Within r2SCAN+U, Pu<sub>2</sub>LaBa<sub>3</sub>O<sub>9</sub> in P3m1 is found to have an average partial charge on barium by Bader partitioning of 1.59 e, an average partial charge on lanthanum by Bader partitioning of 2.08 e, an average partial charge on plutonium by Bader partitioning of 2.48 e and an average partial charge on oxygen by Bader partitioning of -1.31 e. tetragonal TlInSe2 in I4/mcm was studied in r2SCAN+rVV10, where its average partial charge on thallium by Bader partitioning equals 0.57 e, its average partial charge on indium by Bader partitioning equals 1.12 e and its average partial charge on selenium by Bader partitioning equals -0.85 e. Within r2SCAN+U, BaCoF4 in I4/mcm is found to have an average partial charge on barium by Bader partitioning of 1.74 e, an average partial charge on cobalt by Bader partitioning of 1.52 e and an average partial charge on fluorine by Bader partitioning of -0.81 e. Within r²SCAN, wolframite-type TaScO<sub>4</sub> is found to have an average partial charge on scandium by Bader partitioning of 2.16 e, an average partial charge on tantalum by Bader partitioning of 3.03 e and an average partial charge on oxygen by Bader partitioning of -1.30 e. Within r2SCAN+rVV10, PdCsH in Cmcm is found to have an average partial charge on cesium by Bader partitioning of 0.72 e, an average partial charge on palladium by Bader partitioning of -0.40 e and an average partial charge on hydrogen by Bader partitioning of -0.32 e. Within r2SCAN+rVV10, Ti<sub>3</sub>CrTe<sub>8</sub> in R-3m is found to have an average partial charge on chromium by Bader partitioning of 0.97 e, an average partial charge on titanium by Bader partitioning of 1.49 e and an average partial charge on tellurium by Bader partitioning of -0.68 e. GaTeCl in Pnnm was studied in r2SCAN+rVV10, where its average partial charge on gallium by Bader partitioning equals 0.93 e, its average partial charge on tellurium by Bader partitioning equals -0.31 e and its average partial charge on chlorine by Bader partitioning equals -0.62 e. Within r²SCAN, Rh<sub>12</sub>BaP<sub>6</sub> in R-3m is found to have an average partial charge on barium by Bader partitioning of 1.40 e, an average partial charge on rhodium by Bader partitioning of -0.11 e and an average partial charge on phosphorus by Bader partitioning of -0.01 e. AlRh<sub>2</sub>Sc<sub>6</sub> in Immm was studied in r²SCAN, where its average partial charge on scandium by Bader partitioning equals 1.21 e, its average partial charge on rhodium by Bader partitioning equals -2.53 e and its average partial charge on aluminum by Bader partitioning equals -2.18 e. Within r²SCAN, SnMgBa in P6<sub>3</sub>/mmc is found to have an average partial charge on barium by Bader partitioning of 1.24 e, an average partial charge on magnesium by Bader partitioning of 1.28 e and an average partial charge on tin by Bader partitioning of -2.53 e. In<sub>2</sub>Zn<sub>2</sub>Se<sub>5</sub> in R3m was studied in r2SCAN+rVV10, where its average partial charge on zinc by Bader partitioning equals 0.82 e, its average partial charge on indium by Bader partitioning equals 1.17 e and its average partial charge on selenium by Bader partitioning equals -0.80 e. Within r²SCAN, YKF<sub>4</sub> in P3<sub>1</sub> is found to have an average partial charge on potassium by Bader partitioning of 0.90 e, an average partial charge on yttrium by Bader partitioning of 2.40 e and an average partial charge on fluorine by Bader partitioning of -0.83 e. Ga<sub>4</sub>Cu<sub>2</sub>YCa in Amm2 was studied in r²SCAN, where its average partial charge on calcium by Bader partitioning equals 1.33 e, its average partial charge on yttrium by Bader partitioning equals 1.62 e, its average partial charge on copper by Bader partitioning equals -0.62 e and its average partial charge on gallium by Bader partitioning equals -0.43 e. Within r²SCAN, Y2FeNiAl4 in Amm2 is found to have an average partial charge on yttrium by Bader partitioning of 1.58 e, an average partial charge on iron by Bader partitioning of -2.70 e, an average partial charge on nickel by Bader partitioning of -3.03 e and an average partial charge on aluminum by Bader partitioning of 0.64 e. Within r²SCAN, CoScSi<sub>3</sub> in Cmmm is found to have an average partial charge on scandium by Bader partitioning of 1.60 e, an average partial charge on cobalt by Bader partitioning of -1.33 e and an average partial charge on silicon by Bader partitioning of -0.09 e. AuPd<sub>9</sub>Ca<sub>3</sub>B<sub>2</sub> in P-3m1 was studied in r²SCAN, where its average partial charge on calcium by Bader partitioning equals 1.42 e, its average partial charge on palladium by Bader partitioning equals -0.44 e, its average partial charge on gold by Bader partitioning equals -0.72 e and its average partial charge on boron by Bader partitioning equals 0.21 e. Within r²SCAN, perovskite RuCaO<sub>3</sub> is found to have an average partial charge on calcium by Bader partitioning of 1.60 e, an average partial charge on ruthenium by Bader partitioning of 1.83 e and an average partial charge on oxygen by Bader partitioning of -1.14 e. Within r²SCAN, CsNa3U4Mo2O20 in P-1 is found to have an average partial charge on cesium by Bader partitioning of 0.93 e, an average partial charge on sodium by Bader partitioning of 0.91 e, an average partial charge on uranium by Bader partitioning of 3.04 e, an average partial charge on molybdenum by Bader partitioning of 2.74 e and an average partial charge on oxygen by Bader partitioning of -1.06 e. Within r²SCAN, AuZr<sub>2</sub>Sb<sub>3</sub> in P-4m2 is found to have an average partial charge on zirconium by Bader partitioning of 1.53 e, an average partial charge on gold by Bader partitioning of -0.85 e and an average partial charge on antimony by Bader partitioning of -0.74 e. AlIrCa<sub>2</sub> in R3m was studied in r2SCAN+rVV10, where its average partial charge on calcium by Bader partitioning equals 1.11 e, its average partial charge on iridium by Bader partitioning equals -3.67 e and its average partial charge on aluminum by Bader partitioning equals 1.45 e. Cs<sub>5</sub>S<sub>2</sub>I in I4/mcm was studied in r2SCAN+rVV10, where its average partial charge on cesium by Bader partitioning equals 0.75 e, its average partial charge on sulfur by Bader partitioning equals -1.46 e and its average partial charge on iodine by Bader partitioning equals -0.82 e. Within r²SCAN, Th<sub>2</sub>N<sub>3</sub>H in P3m1 is found to have an average partial charge on thorium by Bader partitioning of 2.44 e, an average partial charge on nitrogen by Bader partitioning of -1.68 e and an average partial charge on hydrogen by Bader partitioning of 0.16 e. Within r²SCAN, CuAu4Al3 in I4/mmm is found to have an average partial charge on copper by Bader partitioning of 0.30 e, an average partial charge on gold by Bader partitioning of -1.49 e and an average partial charge on aluminum by Bader partitioning of 1.88 e. Within r2SCAN+rVV10, C8H16LiNO in P-1 is found to have an average partial charge on lithium by Bader partitioning of 0.88 e, an average partial charge on carbon by Bader partitioning of 0.15 e, an average partial charge on oxygen by Bader partitioning of -1.16 e, an average partial charge on nitrogen by Bader partitioning of -1.12 e and an average partial charge on hydrogen by Bader partitioning of 0.01 e. Sn<sub>2</sub>Ag<sub>2</sub>Y in I4/mmm was studied in r²SCAN, where its average partial charge on yttrium by Bader partitioning equals 1.66 e, its average partial charge on silver by Bader partitioning equals -0.30 e and its average partial charge on tin by Bader partitioning equals -0.53 e. Within r2SCAN+rVV10, SnInSb in P6<sub>3</sub>mc is found to have an average partial charge on indium by Bader partitioning of 0.31 e, an average partial charge on tin by Bader partitioning of 0.19 e and an average partial charge on antimony by Bader partitioning of -0.50 e. Au<sub>4</sub>Na<sub>6</sub>K in P-6m2 was studied in r²SCAN, where its average partial charge on potassium by Bader partitioning equals 0.73 e, its average partial charge on sodium by Bader partitioning equals 0.76 e and its average partial charge on gold by Bader partitioning equals -1.33 e. Within r²SCAN, Sc<sub>2</sub>Y<sub>2</sub>C<sub>2</sub>N in C2/m is found to have an average partial charge on yttrium by Bader partitioning of 1.78 e, an average partial charge on scandium by Bader partitioning of 1.52 e, an average partial charge on carbon by Bader partitioning of -2.29 e and an average partial charge on nitrogen by Bader partitioning of -2.04 e. PuCrRbO<sub>6</sub> in P2<sub>1</sub> was studied in r2SCAN+U, where its average partial charge on rubidium by Bader partitioning equals 0.92 e, its average partial charge on chromium by Bader partitioning equals 2.18 e, its average partial charge on plutonium by Bader partitioning equals 2.54 e and its average partial charge on oxygen by Bader partitioning equals -0.94 e. Within r²SCAN, Ti<sub>2</sub>Hf in P6/mmm is found to have an average partial charge on hafnium by Bader partitioning of 0.09 e and an average partial charge on titanium by Bader partitioning of -0.05 e. GaLa<sub>2</sub> in Immm was studied in r²SCAN, where its average partial charge on lanthanum by Bader partitioning equals 0.72 e and its average partial charge on gallium by Bader partitioning equals -1.43 e. FrP<sub>5</sub> in Pmc2<sub>1</sub> was studied in r2SCAN+rVV10, where its average partial charge on francium by Bader partitioning equals 0.79 e and its average partial charge on phosphorus by Bader partitioning equals -0.16 e.